First-principles data

r2SCAN on HSE06 geometries predicts that tantalum at the silicon position (TaSi) in zinc-blende Si0.5Ge0.5 (space group F-43m, #216) (ordered alloy, charge -1, total spin 1, pseudo-Td) has a net unpaired spin on all germanium atoms combined of 0.34 electrons, a net unpaired spin on all silicon atoms combined of 0.33 electrons and a net unpaired spin on all tantalum atoms combined of 1.33 electrons.
DD-PBE0 on r2SCAN geometries gives interstitial Co in amorphous GeO2 (in charge state +2, mean value across supercells) (remark: not checked against measurements; a learned potential made the glass) an E_m (10 Å, from lowest-energy site) of 1.49 eV.